Calculated properties

compound	system	functional	minimum nonbonded F(ads)···Cl(surf) distance [Å]	largest Δd(C-F) on adsorption [Å]
CF4 adsorbed on Ge(100)-(2×1), with one Cl on each dimer atom	coverage 0.78 per nm², intact	r²SCAN+rVV10	3.21	-0.001